Computed values

We ran r2SCAN on rhombohedral S2Sc3 (space group No. 166) (shear strain of +4.5% between the [11-20] and [0001] directions) and found that its mean distance to the nearest neighbour is 2.552 Å, its shortest distance from S to its first shell of neighbours is 2.552 Å and its longest distance from S to its first shell of neighbours is 2.631 Å.
When trigonal MoS5TeV2 (space group No. 156) (in the unit cell of W2MoS5Te) is calculated with rVV10, the mean distance to the nearest neighbour is 2.440 Å and the mean distance from the V site to its 6 nearest neighbours is 2.469 Å.
When Mg4CdZnO6 (space group P-3m1) (-2.4% uniaxial strain along [0001], other dimensions held) is calculated with r2SCAN, the mean distance to the nearest neighbour is 2.112 Å, the shortest distance from Cd to its first shell of neighbours is 2.304 Å and the longest distance from Cd to its first shell of neighbours is 2.304 Å.
We ran r2SCAN on tetragonal CaCdGe (space group No. 129) (in the unit cell of CaMgGe) and found that its mean distance to the nearest neighbour is 2.915 Å and its mean distance from the Cd site to its 12 nearest neighbours is 3.084 Å.
We ran PBEsol on tetragonal BN2Sb (space group No. 115) (in the unit cell of AlBN2) and found that its mean distance to the nearest neighbour is 1.644 Å and its mean distance from the Sb site to its 4 nearest neighbours is 2.046 Å.
We ran r2SCAN on SrGaAlTeSe3 (space group Aem2) (on the lattice of SrInAlTeSe3) and found that its mean distance to the nearest neighbour is 2.588 Å and its mean distance from the Ga site to its 4 nearest neighbours is 2.528 Å.
We ran r2SCAN on tetragonal N4Si2SrZn (space group No. 82) (in the unit cell of CaZnSi2N4) and found that its mean distance to the nearest neighbour is 1.861 Å and its mean distance from the Sr site to its 4 nearest neighbours is 2.380 Å.
We ran r2SCAN on NiAuBi3 (space group P21/m) (+2.25% shear strain between [010] and [001]) and found that its mean distance to the nearest neighbour is 2.738 Å, its shortest distance from Ni to its first shell of neighbours is 2.601 Å and its longest distance from Ni to its first shell of neighbours is 2.864 Å.
When triclinic CuF6Ge (space group No. 2) (under biaxial strain of -1.5% in the (001) plane, other dimensions fixed) is calculated with HSE06, the mean distance to the nearest neighbour is 1.811 Å, the shortest distance from Cu to its first shell of neighbours is 1.932 Å and the longest distance from Cu to its first shell of neighbours is 1.936 Å.
We ran PBEsol on monoclinic Nb2O7Sr2 (space group No. 12) (in the unit cell of Ca2Nb2O7) and found that its mean distance to the nearest neighbour is 1.923 Å and its mean distance from the Sr site to its 6 nearest neighbours is 2.372 Å.
When tetragonal Al2MgTe4 (space group No. 111) (in the unit cell of MgGa2Te4) is calculated with r2SCAN, the mean distance to the nearest neighbour is 2.667 Å and the mean distance from the Al site to its 4 nearest neighbours is 2.649 Å.
When trigonal SeSn (space group No. 156) (in the unit cell of GeSe) is calculated with r2SCAN+rVV10, the mean distance to the nearest neighbour is 2.683 Å and the mean distance from the Sn site to its 3 nearest neighbours is 2.683 Å.
When tetragonal BLaPtRh2 (space group No. 123) (in the unit cell of YRh2PtB) is calculated with PBEsol, the mean distance to the nearest neighbour is 2.263 Å and the mean distance from the La site to its 12 nearest neighbours is 2.958 Å.
When trigonal Al3As3Ga5P5 (space group No. 156) (in the unit cell of In5Al3P5As3) is calculated with r2SCAN, the mean distance to the nearest neighbour is 2.507 Å and the mean distance from the Ga site to its 4 nearest neighbours is 2.518 Å.
We ran r2SCAN+D3(BJ) on monoclinic HfSe4Sn (space group No. 12) (in the unit cell of HfSnS4) and found that its mean distance to the nearest neighbour is 2.639 Å and its mean distance from the Se site to its 3 nearest neighbours is 2.653 Å.
When orthorhombic In4S4SeTe (space group No. 44) (shear strain of +3% between the [010] and [001] directions) is calculated with r2SCAN, the mean distance to the nearest neighbour is 2.511 Å, the shortest distance from Se to its first shell of neighbours is 2.535 Å and the longest distance from Se to its first shell of neighbours is 2.535 Å.
We ran r2SCAN on Mg2NbAg3 (space group P4/mmm) (on the lattice of Mg2NbPd3) and found that its mean distance to the nearest neighbour is 2.736 Å and its mean distance from the Ag site to its 12 nearest neighbours is 2.823 Å.
We ran r2SCAN on tetragonal Al4NP3 (space group No. 115) (in the unit cell of Ga4NP3) and found that its mean distance to the nearest neighbour is 2.230 Å and its mean distance from the Al site to its 4 nearest neighbours is 2.268 Å.
We ran r2SCAN on HfSnO4 (space group Cmmm) (+1% biaxial strain in the (001) plane, other dimensions held) and found that its mean distance to the nearest neighbour is 2.083 Å, its shortest distance from O to its first shell of neighbours is 2.079 Å and its longest distance from O to its first shell of neighbours is 2.103 Å.
We ran r2SCAN on W2MoGeC4 (space group P3m1) (on the lattice of W2MoSiC4) and found that its mean distance to the nearest neighbour is 1.970 Å and its mean distance from the Ge site to its 4 nearest neighbours is 1.944 Å.
When cubic CNb (under biaxial strain of +2% in the (110) plane, other dimensions fixed) is calculated with r2SCAN, the mean distance to the nearest neighbour is 2.263 Å, the shortest distance from C to its first shell of neighbours is 2.263 Å and the longest distance from C to its first shell of neighbours is 2.286 Å.
When tetragonal CuIn4Ni (space group No. 123) (in the unit cell of NiAuIn4) is calculated with r2SCAN, the mean distance to the nearest neighbour is 2.734 Å and the mean distance from the Cu site to its 8 nearest neighbours is 2.789 Å.
When orthorhombic Al2As2BSb (space group No. 44) (in the unit cell of Ga2BAs2Sb) is calculated with r2SCAN, the mean distance to the nearest neighbour is 2.247 Å and the mean distance from the Al site to its 4 nearest neighbours is 2.495 Å.
We ran r2SCAN on zinc-blende AsB (shear strain of +5.4% between the [110] and [001] directions) and found that its mean distance to the nearest neighbour is 2.039 Å, its shortest distance from As to its first shell of neighbours is 2.039 Å and its longest distance from As to its first shell of neighbours is 2.110 Å.